Calculated properties

| Formula | Space group | System | Theory | Remark | Result | observed |
|---|---|---|---|---|---|---|
| tetragonal Lu₂Ba₂O₅ | P4/mmm, no. 123 | (001) plane strained biaxially by +1.5% | r2SCAN meta-GGA | without LO-TO splitting | highest phonon wavenumber at q = 0 (without LO–TO splitting) 735 cm-1 | - |
| hexagonal CaBaS₂ | P6₃/mmc, no. 194 | - | r²SCAN+D3(BJ)-ATM | without LO-TO splitting | highest phonon wavenumber at q = 0 (without LO–TO splitting) 316 cm-1 | - |
| Ca2CN2I2 | C2/m | - | PET-OMAD-S (machine-learned potential) | without LO-TO splitting | highest phonon wavenumber at q = 0 (without LO–TO splitting) 2015 cm-1 | - |
| rhombohedral gold | R3̄m, no. 166 | - | r2SCAN meta-GGA | - | bulk resistivity at room temperature 4 micro-ohm cm | Au (fcc, Fm-3m): resistivity 2.2 μΩ cm (293 K) |
| tetragonal AlBN₂ | P4̄m2, no. 115 | +1.5% equibiaxial strain in (110), other strain components zero | PET-MAD-S 1.6 (machine-learned potential) | - | strain energy 7.050 meV/atom; mean in-plane stress (negative in compression) 9.079 GPa | - |
| orthorhombic SnAl₂Sr₃Ge | Imm2, no. 44 | - | SevenNet-l3i5 (machine-learned potential) | without LO-TO splitting | highest phonon wavenumber at q = 0 (without LO–TO splitting) 325 cm-1 | - |
| rhombohedral zirconium(IV) nitride | R3̄m, no. 166 | (0001) plane strained biaxially by +0.8% | DD-RSH-CAM | - | calculated min. direct gap 2.061 eV | unstrained Zr3N4 (cubic Th3P4 type, I-43d): band gap 1.6 eV (direct; spectroscopy combined with theory, soft X-ray spectroscopy) |
| tetragonal AlInBeSe₄ | I4̄, no. 82 | - | HSE06 hybrid DFT | - | calculated min. direct gap 2.631 eV | - |
| tetragonal AuZr₇ | P4/mmm, no. 123 | with the lattice vectors of Nb₇Au | HSE12s | - | density of states N(E) averaged over approximately EF ± 0.2 eV 0.821 states/eV per atom | - |
| rhombohedral ZrNiF₆ | R3̄, no. 148 | - | DFT-LDA | doubtful | average electron effective mass 1.61 mₑ | - |
| trigonal Sc₂LuLi₃Te₆ | P3̄1m, no. 162 | - | r2SCAN meta-GGA | - | orientationally averaged electronic relative permittivity εr,∞ 8.918; zero-frequency electronic refractive index (directional average) 2.986 | - |
| hexagonal MoRuTi₂N₄ | P6̄m2, no. 187 | with the lattice vectors of Ti₂NbMoN₄ | DFT (PBEsol) | - | density of states N(E) averaged over approximately EF ± 0.2 eV 0.545 states/eV per atom | - |